Calculated properties

## Sn₄Ge₇Si [P3m1]
GFN1-xTB (tight binding) results
elastic stiffness coefficient c44: 14.72 GPa
isotropic Poisson ratio (VRH): 0.372
calculated Vickers hardness (empirical relation): 2.585 GPa
longitudinal wave velocity of the polycrystalline aggregate: 3.999 km s⁻¹
transverse sound velocity vt of the polycrystalline aggregate: 1.806 km s⁻¹
Debye temperature derived from elastic moduli: 203.0 K